First-principles data

| compound | space group | theory | surface formation energy [J/m2] |
|---|---|---|---|
| (1 1 2)-oriented Sr2CuPaO6 surface | P2_1/c, No. 14 | DFT (r2SCAN) | 1.05 |